DFT results

## yttrium gallium garnet (Y₃Ga₅O₁₂) [No. 230], face: (1 0 0)
r2SCAN results
surface energy of the most stable (100) termination: 1.45 J/m²

## CdAg₂SiTe₃S [No. 8]
the study of doping limits (r2SCAN, against HSE06's band edges) results
depth of the n-type pinning level below the bottom of the conduction band: 0.67 eV
p-type Fermi-level pinning energy above the valence-band maximum: 0.01 eV
lower of the n-type and p-type doping limits: 0.01 eV

## YKSiS₄ [No. 4]
HSE06 results
calculated band gap: 3.9 eV

## alpha-rubidium azide
HSEsol results
calculated band gap: 5.5 eV

## Al₆MnTa₆ [No. 166], (112̄0) surface plane
r2SCAN results
vacuum work function: 4.4 eV

## PtLu₂ [No. 62]
r2SCAN results
average energy of a set of vacancies: 1.77 eV

## CuHf₂Ge₂ [No. 12]
r2SCAN results
formation energy from the elements: -0.6 eV/atom

## ZrNbSe4 [P2/m]
r2SCAN+rVV10 results
crystal density: 5.84 g/cm³
ΔE vs. competing phases: 59 meV atom⁻¹
E_coh: 5.14 eV/atom
density of states at the Fermi energy: 0.41 per eV per atom

## 4Hb-tantalum disulfide, (0001) surface plane
r2SCAN results
r²SCAN ΔE_ads(H): 0.04 eV

## anhydrite (calcium sulfate)
the study of doping limits (r2SCAN, against HSE06's band edges) results
depth of the n-type pinning level below the bottom of the conduction band: 2.52 eV
p-type Fermi-level pinning energy above the valence-band maximum: 0.48 eV
lower of the n-type and p-type doping limits: 0.48 eV

## Na₂Si₂H [No. 15]
r2SCAN results
formation energy from the elements: -0.1 eV/atom

## SrInGeH [P3m1]
r2SCAN results
compression modulus: 45 GPa